First-principles data

Ti4C2SbAs (P-6m2), on the lattice of Sc4C2SbAs; HSE06 hybrid DFT; average DOS within approximately ±0.2 eV of the Fermi level 0.437 states/eV per atom
SrCaGa (P4/nmm); r2SCAN+D3(BJ); formation energy per atom -0.33 eV/atom
MoW2Ta (F-43m, no. 216); GGA-PBEsol; formation energy per atom -0.11 eV/atom
F (elemental fluorine) (Fmmm, no. 69), under an applied pressure of 2 GPa; HSE06+D3; lowest ω_opt(Γ) (< 0 if imaginary) -60.67 cm^-1
Co2SbAsS2 (P2_1, no. 4); optB88-vdW+U; electron effective mass 1.90 mₑ
ordered K0.5Na0.5Mg0.75Zn0.25P (Fmm2, no. 42); GGA-PBEsol; cell volume per atom 22.3 Å³ per atom
ordered CsLiSe0.5Te0.5 (P4mm, no. 99); PET-MAD-S 1.6 (machine-learned potential); formation energy per atom -1.32 eV/atom
GaZr4C2S (P-6m2, no. 187); r2SCAN meta-GGA; formation energy per atom -1.23 eV/atom